Simulation summary

## Mg₂PtGa [P6₃/mmc]
r2SCAN results
volume: 17.7 Å³ per atom

## Ru₈Al₃Ge₄Si₃ [R-3m]
r2SCAN results
calculated band gap: 0.00 eV

## V₉Hg₂B₁₆ [R-3m]
r2SCAN results
density: 7.10 g/cm³
energy above competing phases: 61 meV/atom
cohesive energy: 5.94 eV/atom
states at Fermi level: 0.44 per eV per atom

## LuIn₃O₆ [R32]
r2SCAN results
calculated band gap: 1.89 eV

## TbNiSiH₂ [P6₃/mmc], (10-13) surface plane, no spin
r2SCAN results
work function: 3.75 eV

## NiGa₂ [Im-3m]
r2SCAN results
shear modulus: 56 GPa
Young's modulus: 145 GPa

## Mg₃VS₄ [R-3m]
HSE06 results
calculated least direct gap: 3.16 eV

## BiAlSnO6 [P42nm]
r²SCAN+rVV10 results
shear modulus: 98 GPa
Young's modulus: 253 GPa

## YCo₂Si₂ [I4/mmm]
r²SCAN with the RPA's correction results
mean energy of a set of vacancies with the RPA's correction: 2.38 eV

## MgSe (magnesium selenide) [Cmmm]
r2SCAN results
density: 3.92 g/cm³
energy above competing phases: 57 meV/atom
experiment: MgSe (rock salt, Fm-3m): density = 4.21 g/cm³

## Ir₂In₂Sn [Pcca]
r2SCAN results
formation energy: -0.19 eV per atom

## Na₂Sn₂W₃O₁₂ [I2₁3]
r2SCAN results
volume: 18.1 Å³ per atom

## CaTbScO₄ [P2₁2₁2₁], oxygen vacancy (V_O)
the study of a defect (r²SCAN, against HSE06's band edges) results
mid-gap formation energy of an O vacancy at the oxygen-poor limit: -0.72 eV

## GaAl3O6 [P-1]
HSE06 results
volume: 9.6 Å³ per atom

## LaYB₂O₆ [P-1], site: La1
PBEsol, at the excited state's structure results
depth of Ce³⁺'s 5d level below the conduction band: 0.74 eV

## ordered SrSmGa₀.₇₅Al₀.₂₅O₄ [P-1]
rev-vdW-DF2 results
density: 6.63 g/cm³
energy above competing phases: 25 meV/atom